Q: What does HSE06 + SOC give for electrons in zabuyelite (Li2CO3) (C2/c)?
A: The S at carrier concentration 1e+18 cm⁻³ and T = 900 K is -734 μV K⁻¹, the S at carrier concentration 1e+19 cm⁻³ and T = 900 K is -535 μV K⁻¹, the S at carrier concentration 1e+20 cm⁻³ and T = 900 K is -338 μV K⁻¹ and the S at carrier concentration 1e+21 cm⁻³ and T = 900 K is -150 μV K⁻¹.

Q: What does r2SCAN meta-GGA give for monoclinic Sr2NdSbO6 (P2_1/c)?
A: The root-mean-square displacement of Sr along one axis at 0 K is 0.042 angstrom, the root-mean-square displacement of Nd along one axis at 0 K is 0.031 angstrom, the root-mean-square displacement of Sb along one axis at 0 K is 0.028 angstrom and the root-mean-square displacement of O along one axis at 0 K is 0.060 angstrom.